DFT results

formula; symmetry; system; method; remark; result
PtNi₃GeSi₃; Pm; under biaxial strain of -1.2% in the (001) plane; MACE-MPA-0 (machine-learned potential); -; V/N 13 Å³/atom
Ba₄GaTaO₈; C2/m; uniaxial strain ∥ [100]: +3.6%; GGA-PBE; doubtful; effective mass of electrons 1.63 m0
L12 TiPt₃; Pm-3m; under biaxial strain of +0.5% in the (110) plane; GGA-PBE; -; "mean Fermi velocity ⟨vF⟩ 2.761 10⁵ m/s; energy difference ΔE with respect to the unstrained lattice 1.127 meV atom⁻¹; mean in-plane normal stress in the tension-positive convention 2.231 GPa"
GaB2N2As; Cm; -; DFT-LDA; -; "lattice parameter along the a axis 9.775 Å; lattice parameter b 3.019 Å; c-axis length 4.387 Å; ρ_calc 5.480 g/cc; mean nearest-neighbor separation 1.708 Å; lattice angle β of the conventional cell 114.6 deg"
CdSc₂O₄; Fd-3m; -; GGA-PBE; -; "Poisson's ratio from the Hill-averaged bulk and shear moduli 0.322; isotropic aggregate VP 6.763 km s⁻¹; aggregate shear-wave velocity VS 3.467 km s⁻¹; θD from elastic constants 486.6 K"
ZnS; P6422; -; Stillinger-Weber (force field); doubtful: it relaxed to a cell whose proportions differ from the given one's by over 8%; ΔE relative to the ZB phase 363.0 meV atom⁻¹
high quartz (silicon(IV) oxide); -; -; PET-OMAD-S+D3(BJ) (machine-learned potential); -; frequency of the lowest Γ-point optical mode (negative values denote imaginary frequencies) -70.44 cm^-1
wurtzite AlN; P63mc; -; GGA-PBE; -; ΔE relative to P63/mmc -115.3 meV atom⁻¹